With harmonic transition-state theory on RPBE//rev-vdW-DF2, we obtain for the reaction Mo(PhMe)2* → Mo(cyclo[C(CH2)CHCHCHCHCH])(PhMe)* + H* on Mo(110) precovered with 9.1 H per nm² (slab area 1.75 × 10⁻¹⁴ cm² per cell) (remark: any barrier to entering the layer is left out; may be too fast, as any rise to the separated fragments isn't counted) a log10 of the reaction probability per collision from the gas (300 °C, if the layer doesn't block it) of -9.8. With r2SCAN, we obtain for an O atom (bonded to 2 In and 1 Zn; 2.88 Å from the defect) at an O vacancy (charge +2; the missing O was bonded to 2 Ga and 1 Zn; nearest metals Ga at 2.0 Å, Zn at 2.1 Å, Zn at 2.7 Å, Ga at 3.2 Å and Ga at 3.2 Å) in amorphous In-Ga-Zn oxide (In:Ga:Zn = 2:3:1) (remark: not checked against measurements; a learned potential made the glass; includes a lasting rearrangement of the glass; without the cell's charged background, about 0.2 eV higher per unit of positive charge; with the core hole its sign may differ) an initial-state O 1s binding-energy shift (relative to its element's mean in the defect-free film) of -0.29 eV and an initial-state O 1s binding-energy shift (relative to the same atom without the defect) of 0.27 eV. Calculations on the etch step *Ga + *NH2 + HCl(g) → *Ga-Cl + NH3(g) (HCl turning NH2 into NH3) on GaN(10-10) with coadsorbed NH2 (one on each surface Ga) and H (one on each surface N) (simulation box with 0.99 nm² in-plane area) with r2SCAN+rVV10 yield a Ga-Cl distance in the product between the atoms that were meant to bond of 3.80 Å. Calculations on an O atom (bonded to 1 In, 1 Ga and 1 Zn; 2.51 Å from the defect) at an O vacancy (charge +2; the missing O was bonded to 1 In, 1 Ga and 1 Zn; nearest metals Zn at 1.9 Å, In at 2.2 Å, Zn at 2.5 Å, Ga at 3.1 Å and Zn at 3.4 Å) in a-InGaZnO4 cooled at a rate of 270 × 10¹² K/s with r2SCAN (remark: not checked against measurements; a learned potential made the glass; includes a lasting rearrangement of the glass; without the cell's charged background, about 0.2 eV higher per unit of positive charge; with the core hole its sign may differ) yield an initial-state O 1s binding-energy shift (relative to its element's mean in the defect-free film) of 0.24 eV and an initial-state O 1s binding-energy shift (relative to the same atom without the defect) of 0.60 eV. Calculations on Y-Mo co-doped m-HfO2 (P21/c), 12.5 cat% Y and 6.25 cat% Mo (fully relaxed Hf26Y4Mo2O64 supercell, one special quasi-random structure) with r2SCAN+rVV10 yield a mean Bader charge of Y of 2.24 e, a mean Bader charge of Hf of 2.72 e, a mean Bader charge of Mo of 2.85 e and a mean Bader charge of O of -1.33 e. With transition-state theory with Eckart tunneling on ωB97M-V//ωB97X-D3(BJ), we obtain for Al(CH3)2Cl + SiH(CH3)3 → AlH(CH3)Cl + Si(CH3)4 (gas-phase ligand exchange) (remark: not checked against measurements) a log10 of the rate constant in cm³ molecule⁻¹ s⁻¹ (100 °C, high-pressure limit) of -29.3, a log10 of the rate constant in cm³ molecule⁻¹ s⁻¹ (200 °C, high-pressure limit) of -26.3, a log10 of the rate constant in cm³ molecule⁻¹ s⁻¹ (300 °C, high-pressure limit) of -24.4 and a log10 of the rate constant in cm³ molecule⁻¹ s⁻¹ (400 °C, high-pressure limit) of -23.0. With HSE06 on r2SCAN geometries, we obtain for an O atom (neighbours Ga at 1.91 Å (which has 3 O), Zn at 2.01 Å (4 O), Zn at 2.09 Å (4 O), Zn at 2.11 Å (4 O); 3.04 Å from the defect) at an O vacancy holding one H (charge 0; as H on metal; the missing O was bonded to 1 Ga and 2 Zn; nearest metals Ga at 1.6 Å, Zn at 1.9 Å, Zn at 1.9 Å, Zn at 2.9 Å and Ga at 3.2 Å) in amorphous Ga-Zn oxide (Ga:Zn = 1:5) (remark: a learned potential made the glass; it may ionize in a larger cell; this form is never the stable one in HSE06) a net s spin on the atom (in its PAW sphere) of 0.006 electrons and a net p spin on the atom (in its PAW sphere) of 0.055 electrons. Calculations on Br replacing O in bixbyite In2O3 (space group Ia-3, no. 206) (N↑ − N↓ equivalent to 0 μB at q = +3 and 1 μB at q = +2) with r2SCAN (remark: one charge would lose its carrier to a band; the host itself traps this carrier about as well; this method missed its lab check) yield a transition level above valence band (+3/+2) of -0.56 eV and a transition level below conduction band (+3/+2) of 2.22 eV. With HSE06, we obtain for Rh replacing Ti in antiferrodistortive SrTiO3 (charge +1, spin 1, about C1 symmetry, nucleus: Ti with 6 O at 1.85 to 2.14 Å, 3.99 Å from the atom with the most spin, mean of 2 alike) (remark: not checked against measurements; some of the distortion may be the host's own) a quadrupole coupling eQVzz/h of ⁴⁷Ti of 21.3 MHz and a field-gradient asymmetry η of 0.26. Calculations on the gas-phase reaction Mn(CF3)(CO)5 → Mn(CF3)(CO)4 + CO with a collision-limit estimate on PBE0-D3(BJ) (remark: not checked against measurements) yield a log10 of an upper bound on the high-pressure rate constant in s⁻¹ (200 °C) of 1.3, a log10 of an upper bound on the high-pressure rate constant in s⁻¹ (300 °C) of 4.3 and a log10 of an upper bound on the high-pressure rate constant in s⁻¹ (400 °C) of 6.4. With optB88-vdW//rev-vdW-DF2, we obtain for the elementary step SiH3CH3* → SiH2CH3* + H* on NbSi2(10-12) (Si termination) with CH3 pre-adsorbed at 7.8 per nm² (slab area 1.53 × 10⁻¹⁴ cm² per cell) (remark: not checked against measurements; the surface itself rearranges; the layer rearranges into a higher form than its reference, and a lower one may exist; an adsorbed state may be short-lived; may include a further rebuilding of the surface) a reaction energy (each species adsorbed separately) of 0.09 eV. With HSE06 on r2SCAN geometries, we obtain for an O atom (bonded to 1 In, 1 Ga and 1 Zn; 3.69 Å from the defect) at interstitial H (charge +1; as a hydroxyl; nearest metals Ga at 2.3 Å, In at 2.5 Å, In at 2.5 Å, Ga at 2.6 Å and Ga at 2.8 Å) in In-Ga-Zn oxide (amorphous, 1:4:1 metal atomic ratio) (remark: such values missed their lab check; a learned potential made the glass) a quadrupole coupling C_Q of ¹⁷O of 5.03 MHz.